DFT results

amorphous Al2O3 with 7.2 OH per nm², P atom (bonded to 3 H, and to Al of the surface) of intact adsorbed PH3, coverage 0.90 per nm² / HSE06 ΔSCF on r2SCAN+rVV10 geometries (remark: not checked against measurements; one small patch, and a learned potential made the glass; the surface is metastable, as it has a lower form) / phosphorus 2p3/2 core-electron binding energy shift (ΔCEBE) from P bonded to 3 H in gaseous PH3 0.14 eV
gas-phase ion-pair formation e⁻ + AlH2(NEtMe2) → AlH2⁻ + NEtMe2⁺ + e⁻ / r2SCAN-D4//ωB97X-D3(BJ) (remark: not checked against measurements) / thermochemical threshold Eth(0 K) 7.63 eV